First-principles data

a ligand-exchange intermediate for NbI5(g) + BH3(g) → NbHI4(g) + BH2I(g) (singlet, both breaking and forming bonds present) was studied in PW6B95-D3(BJ)//ωB97X-D3(BJ) (remark: not checked against measurements), where its enthalpy at 298 K relative to the separated reactants equals -91.2 kJ/mol.
Within ωB97M-V//ωB97X-D3(BJ), the reactant complex of the gas-phase reaction Si(CH3)3(N(CH3)2) + Si(OH)2(OSiH3)2 → Si(CH3)3(OSi(OH)(OSiH3)2) + HN(CH3)2 (singlet; second reactant: a molecular model of a geminal silanol; surface modeled: silica) (remark: not checked against measurements) is found to have an enthalpy at 298 K relative to the separated reactants of -48.7 kJ/mol.
Within PBE0-D3(BJ)//ωB97X-D3(BJ), the product complex of the gas-phase ligand exchange Ir(acac)(CO)2 + AlH3 → IrH(CO)2 + AlH2(acac) (singlet; acac: acetylacetonate) (remark: not checked against measurements) is found to have an enthalpy at 298 K relative to the separated reactants of -143.8 kJ/mol.
Within PBE0-D3(BJ)//ωB97X-D3(BJ), the reactant complex of the gas-phase protolysis Cu(Me-amd) + HCOOH → Cu(HCOO) + HMe-amd (singlet; HMe-amd: N,N'-dimethylacetamidine, Me-amd: N,N'-dimethylacetamidinate) (remark: not checked against measurements) is found to have an enthalpy at 298 K relative to the separated reactants of -83.3 kJ/mol.